Computed values

ZnMn3F8 [C222] by r²SCAN+U => average Bader volume of Zn 8.9 Å3, average Bader volume of Mn 10.7 Å3, average Bader volume of F 16.1 Å3